wurtzite AlN in P63mc, B on Al's site next to a vacancy of N, charge 0, spin 1/2, about Cs symmetry, nucleus: N with 1 B at 1.60 Å and 3 Al at 1.90 to 1.94 Å, 1.6 Å from the atom with the most spin / HSE / isotropic ¹⁴N hyperfine coupling a: 14.1 MHz / axial ¹⁴N hyperfine coupling b (A∥ = a + 2b): 1.80 MHz / quadrupole coupling eQVzz/h of ¹⁴N: 1.34 MHz / field-gradient asymmetry η: 0.32 / net spin on the atom (in its Voronoi cell): 0.045 electrons / net s spin on the atom (in its PAW sphere): 0.004 electrons
GaN, Hg_Ga, charge +1, spin 1, about Cs symmetry, nucleus: N with 3 Ga at 1.91 to 1.95 Å and 1 Hg at 2.12 Å, 3.57 Å from the atom with the most spin, mean of 2 alike / PBEsol on HSE06 geometries / isotropic ¹⁴N hyperfine coupling a: 1.35 MHz / axial ¹⁴N hyperfine coupling b (A∥ = a + 2b): 2.09 MHz / quadrupole coupling eQVzz/h of ¹⁴N: 0.77 MHz / net spin on the atom (in its Voronoi cell): 0.128 electrons